DFT results

- MoSnO$_{2}$ [P3m1, No. 156]: MS-B86bl electronic density of states near the Fermi level (within about 0.2 eV) 0.431 states/eV per atom, Fermi velocity averaged over the Fermi surface 5.874 10⁵ m/s
- Sr2NiCuAs2 [P-6m2]: PBEsol electronic density of states near the Fermi level (within about 0.2 eV) 0.465 states/eV per atom
- HfCoNiSi$_{3}$ [R3m, No. 160], +0.5% biaxial strain in the (0001) plane: r²SCAN electronic density of states near the Fermi level (within about 0.2 eV) 0.318 states/eV per atom, strain energy 0.590 meV atom⁻¹, half-trace of the in-plane stress tensor (compression negative) 1.412 GPa
- MgHg$_{2}$SSe$_{2}$ [P3m1, No. 156]: PBEsol+D3(BJ) electronic density of states near the Fermi level (within about 0.2 eV) 0.384 states/eV per atom
- Mg$_{2}$Y$_{3}$Sn [P-3m1, No. 164]: HSE12s electronic density of states near the Fermi level (within about 0.2 eV) 0.513 states/eV per atom
- Ba$_{2}$CoAuN [P4/mmm, No. 123], +1% biaxial strain in the (001) plane, other dimensions held: r²SCAN electronic density of states near the Fermi level (within about 0.2 eV) 0.458 states/eV per atom, half-trace of the in-plane stress tensor (compression negative) 1.363 GPa
- Co2LiSi [Fm-3m]: HSE06 electronic density of states near the Fermi level (within about 0.2 eV) 0.242 states/eV per atom, Fermi velocity averaged over the Fermi surface 8.385 10⁵ m/s, G$_{Hill}$ 147.6 GPa, E$_{VRH}$ 354.8 GPa, c$_{11}$ 381.9 GPa, c$_{12}$ 106.2 GPa
- CrIrPd6 [P4/mmm]: optB88-vdW (remark: doubtful) electronic density of states near the Fermi level (within about 0.2 eV) 1.363 states/eV per atom, spin polarisation of the electronic states near the Fermi level 22.09 %, largest local magnetic moment (spin contribution) 2.957 μB